Computed values

* rhombohedral In<sub>2</sub>Al<sub>3</sub>P<sub>2</sub>As<sub>3</sub> [R3m, no. 160], external pressure of 4 GPa: GFN1-xTB (tight binding) lowest optical phonon at the zone centre (negative if imaginary) -25.21 cm⁻¹
* GaInAsBi [Pmm2]: DFT (PBEsol) lowest optical phonon at the zone centre (negative if imaginary) 29.68 cm⁻¹